Simulation summary

Within r2SCAN meta-GGA, Ta2RhH2 (space group I4/mmm) is found to have an average volume per atom of 11 Å3/atom.